Simulation summary

MgZnSnSiO6 (R3), on the lattice of MgZnGeSiO6 | PBE | calculated band-gap energy: 3.12 eV
WReSe$_4$ (No. 187) | PBE+D3(BJ) | unit-cell edge length a: 3.256 Å | c-axis length: 12.70 Å | crystal density: 9.763 g/cm^3 | average nearest-neighbor distance ⟨d$_{NN}$⟩: 2.529 Å